{"compound": "wurtzite AlN", "system": "N-on-Al antisite defect (N(Al)), charge +3, spin 1/2, about Cs symmetry, nucleus: Al with 4 N at 1.86 to 1.89 Å, 1.88 Å from the atom with the most spin, mean of 2 alike", "method": "DD-PBE0 on HSE06 geometries", "remark": "the isotropic part lacks core polarization", "a_iso(²⁷Al) [MHz]": -29.6, "²⁷Al dipolar hyperfine coupling b (A∥ = a_iso + 2b) [MHz]": 1.33}
{"compound": "α-Al2O3", "space_group": "No. 167", "system": "P dopant on an Al site (P(Al)), charge -3, spin 1/2, about C1 symmetry, nucleus: Al with 6 O at 1.83 to 1.98 Å, 4.49 Å from the atom with the most spin", "method": "DD-PBE0 on HSE06 geometries", "remark": "this charge is never the stable one; the isotropic part lacks core polarization", "a_iso(²⁷Al) [MHz]": 17.9, "²⁷Al dipolar hyperfine coupling b (A∥ = a_iso + 2b) [MHz]": 1.18}